DFT results

* wurtzite GaN (space group P63mc), Ge on Ga's site next to interstitial N, net spin 2 μB at charge +2 and 1 μB at charge +1: DD-r2SCAN + one-dimensional multiphonon theory with HSE06 coupling (remark: the pair isn't bound at some charges; from an extrapolated curve; other routes probably dominate; such values missed their lab check badly, and real capture can be far faster) electron capture cross section by direct multiphonon emission at room temperature for the defect in charge state +2 5e-20 cm²